Calculations on the FeCo$_4$ (110) surface in No. 87 (8.8 Å film) with DFT (PBEsol) yield a net moment of 1.9 μB/atom.
Calculations on the Au$_3$O$_4$ (010) surface in No. 14 (13.6 Å film) with DFT (LDA) yield a computed band gap of 0.0 eV.
With DFT (PBEsol), we obtain for neutral H$_\text{i}$ in In$_3$Al$_2$NP$_4$ in No. 8 (30-atom cell) (remark: doubtful: the moment doesn't fit the electron count, so bands are partly filled on this k-mesh) a net spin moment of the cell of 0.555 μB and a largest spin moment on one atom of 0.043 μB.
Calculations on the (010) surface of CeSi in Pnma (3.8 Å film) with DFT (PBEsol) yield a mean distance to the nearest neighbour of 2.656 Å, a distance between the film's outermost nuclei of 2.017 Å and a shortest distance between two atoms of 2.360 Å.
With DFT (r2SCAN), we obtain for the Rh$_2$Sn$_3$ (11-20) surface in No. 194 (8.3 Å film) a mean distance to the nearest neighbour of 2.631 Å, a distance between the film's outermost nuclei of 6.530 Å and a shortest distance between two atoms of 2.588 Å.
Calculations on Nb$_2$VMo in No. 216 with r2SCAN+SOC yield a density of states within about 0.4 eV of the Fermi level of 1.172 states/eV per atom.
Calculations on a neutral Al interstitial in Al2AsSb in Pm (24-atom cell) with WC yield a computed gap between filled and empty levels of 0.000 eV.
With r2SCAN-L, we obtain for neutral V$_\text{Pd}$ in LaPdAuAg in No. 160 (32-atom cell) a density of states within about 0.4 eV of the Fermi level of 0.427 states/eV per atom.